| Crystal | Symmetry | Case | Method | Remark | Result |
|---|---|---|---|---|---|
| 4H-AlN | P6$_3$mc, hexagonal | - | r2SCAN | signs depend on the cell's orientation | Pockels coefficient (r33) -1.74 pm/V; Pockels coefficient (r13) 0.59 pm/V; Pockels coefficient (r51) 0.48 pm/V |
| orthorhombic K$_2$PtTe$_2$ | Immm, orthorhombic | valence-band holes | r2SCAN + SOC | The undoped crystal's own electrons and holes change the coefficient by 10 μV/K or more up to 10¹⁹ per cm³ at 900 K, and the second set's often at heavier doping and lower temperature too. Those values, of which some even have their sign reversed, hang on the gap, and on giving electrons and holes the same relaxation time. r2SCAN usually makes a gap too narrow. HSE06 gives these bands a gap of 1.39 eV | Seebeck coefficient at 900 K (doping 1e+18 per cm³) -108 μV/K; Seebeck coefficient at 900 K (doping 1e+19 per cm³) 564 μV/K; Seebeck coefficient at 900 K (doping 1e+20 per cm³) 418 μV/K; Seebeck coefficient at 900 K (doping 1e+21 per cm³) 220 μV/K |
| tetragonal Ca$_5$Bi$_3$F | I4/mcm, tetragonal | - | r2SCAN+rVV10 | - | rms displacement at 298 K (Ca, c) 0.116 Å; rms displacement at 298 K (Ca, perpendicular to c) 0.119 Å; rms displacement at 298 K (Bi, c) 0.108 Å; rms displacement at 298 K (Bi, perpendicular to c) 0.101 Å; rms displacement at 298 K (F, c) 0.096 Å; rms displacement at 298 K (F, perpendicular to c) 0.113 Å |
| Ba2YWO6 | C2/m | - | r2SCAN+U | - | highest phonon frequency 818 cm-1; mean phonon frequency 278 cm-1; Debye temperature of the mean phonon frequency 534 K; widest phonon gap 93 cm-1; zero point energy 51.7 meV/atom; isochoric specific heat at 298 K 0.324 J/(g K) |